Simulation summary

formula, symmetry, functional, remark, result
CrMn2AuN, P4/mmm, PET-OMat-S (machine-learned potential), -, heat of formation -0.25 eV per atom
Fe9Al2Si, P-3m1, HISS, "doubtful: the run may have ended in a false, metastable or unconverged electronic or spin state", density of states within about 0.4 eV of the Fermi energy 0.362 states/eV per atom; DOS spin polarization near EF -33.70 %; largest atomic spin magnetic moment 2.956 μ_B
Pd4CoFe5, "Cmmm, No. 65", r2SCAN, -, density of states within about 0.2 eV of the Fermi energy 0.658 states/eV per atom; DOS spin polarization near EF -63.26 %; largest atomic spin magnetic moment 3.163 μ_B
Cu5NiPt4, "P4/mmm, No. 123", EAM (force field), doubtful: it relaxed to a cell whose proportions differ from the given one's by over 8%, mean atomic volume 12.5 A^3/atom